Computed values

Compound & Symmetry & Case & Theory & Remark & Result \\
\hline
MgAgCu$_{2}$ & I4/mmm, tetragonal & - & MACE-MPA-0 (machine-learned potential) & - & lowest zone-center optical phonon frequency (negative if imaginary) 116.2 cm^-1 \\
Cu2AlBSe4 & I-4 & +1.5% uniaxial strain along [001] & DFT (PBEsol) & - & lowest zone-center optical phonon frequency (negative if imaginary) 67.48 cm^-1 \\
montroydite (HgO) & Pnma, orthorhombic & +1% biaxial strain in the (001) plane & r2SCAN+D3(BJ) & - & lowest zone-center optical phonon frequency (negative if imaginary) 36.86 cm^-1 \\
Ga$_{2}$AlPTe$_{3}$ & Cm, monoclinic & - & DFT (PBEsol) & - & lowest zone-center optical phonon frequency (negative if imaginary) 30.57 cm^-1 \\
HfZrS2Te2 & P-3m1 & +0.5% biaxial strain in the (0001) plane & rVV10 & - & lowest zone-center optical phonon frequency (negative if imaginary) 25.39 cm^-1 \\
LuCuO$_{2}$ & R$\bar{3}$m, rhombohedral & - & r2SCAN+D3(BJ)-ATM & - & lowest zone-center optical phonon frequency (negative if imaginary) 113.0 cm^-1; average ε$_{∞}$ 4.814; orientationally averaged refractive index in the long-wavelength limit 2.194; Δn (n$_{e}$ − n$_{o}$) -0.179 \\
HgSnSe & Cmme & +1% biaxial strain in the (001) plane & DFT (LDA) & - & lowest zone-center optical phonon frequency (negative if imaginary) -43.23 cm^-1 \\
AlSeH & P1, triclinic & - & r2SCAN+D3(BJ) & - & lowest zone-center optical phonon frequency (negative if imaginary) 29.99 cm^-1 \\
TaRuAl & Imma, orthorhombic & - & PET-OMat-S (machine-learned potential) & - & lowest zone-center optical phonon frequency (negative if imaginary) -88.95 cm^-1 \\
Li$_{2}$SiS$_{3}$ & Cmc2$_{1}$, orthorhombic & at 2 GPa & r2SCAN+D3(BJ) & - & lowest zone-center optical phonon frequency (negative if imaginary) 90.26 cm^-1; average ε$_{∞}$ 4.207; orientationally averaged refractive index in the long-wavelength limit 2.051 \\
WSe$_{3}$ & Im$\bar{3}$, cubic & -2% biaxial strain in the (001) plane & MACE-MPA-0 (machine-learned potential) & - & lowest zone-center optical phonon frequency (negative if imaginary) 35.82 cm^-1 \\
TiPd2Zn & P4/mmm & - & PET-OMAD-S (machine-learned potential) & - & lowest zone-center optical phonon frequency (negative if imaginary) 111.9 cm^-1 \\
K$_{2}$LiInBr$_{2}$Cl$_{4}$ & P1, triclinic & - & DFT (PBEsol) & - & lowest zone-center optical phonon frequency (negative if imaginary) 26.96 cm^-1; average ε$_{∞}$ 2.611; orientationally averaged refractive index in the long-wavelength limit 1.616 \\
fluorite-type BaBr$_{2}$ & Fm$\bar{3}$m, cubic & - & DFT (LDA) & - & lowest zone-center optical phonon frequency (negative if imaginary) 107.0 cm^-1 \\
Cd$_{2}$BeSSe$_{2}$ & P3m1, trigonal & - & DFT (PBEsol) & - & lowest zone-center optical phonon frequency (negative if imaginary) 31.03 cm^-1 \\
Ta$_{2}$NbRu$_{6}$Pt$_{3}$ & C2/m, monoclinic & at 4 GPa & DFT (PBEsol) & - & lowest zone-center optical phonon frequency (negative if imaginary) 99.28 cm^-1 \\
ordered Mg$_{0.5}$Hg$_{0.5}$S$_{0.75}$Se$_{0.25}$ & R3m, rhombohedral & -3% biaxial strain in the (11-20) plane, other dimensions held & DFT (PBEsol) & - & lowest zone-center optical phonon frequency (negative if imaginary) 13.38 cm^-1 \\
MgInAlO$_{4}$ & R3m, rhombohedral & - & PET-MAD-S 1.6+D3(BJ) (machine-learned potential) & - & lowest zone-center optical phonon frequency (negative if imaginary) 124.0 cm^-1; κ$_{l}$,avg (300 K) 25.15 W m⁻¹ K⁻¹; κ$_{L}$ perpendicular to c at 300 K 30.95 W m⁻¹ K⁻¹; κ$_{L}$ along the c axis at 300 K 13.56 W m⁻¹ K⁻¹; κ$_{l}$,avg (300 K, no isotope scattering) 25.36 W m⁻¹ K⁻¹ \\
In3BN2As2 & Cm & - & DFT (PBEsol) & - & lowest zone-center optical phonon frequency (negative if imaginary) 46.24 cm^-1 \\
Ti$_{3}$RhNi$_{2}$ & P4/mmm, tetragonal & - & HSE12s & doubtful: the k-mesh, or the interpolation on it, may be too coarse & lowest zone-center optical phonon frequency (negative if imaginary) 67.40 cm^-1 \\
Ba3SrGe2Te8 & Pm & - & PET-OMat-S (machine-learned potential) & - & lowest zone-center optical phonon frequency (negative if imaginary) -32.70 cm^-1 \\
RuPtGaAl & F-43m & - & MACE-MPA-0 (machine-learned potential) & - & lowest zone-center optical phonon frequency (negative if imaginary) 152.4 cm^-1 \\
AuMgCuZn & F$\bar{4}$3m, cubic & - & DFT (PBEsol) & - & lowest zone-center optical phonon frequency (negative if imaginary) 132.5 cm^-1 \\
TiRuCu$_{2}$ & P4/mmm, tetragonal & - & MACE-MPA-0 (machine-learned potential) & - & lowest zone-center optical phonon frequency (negative if imaginary) 155.3 cm^-1 \\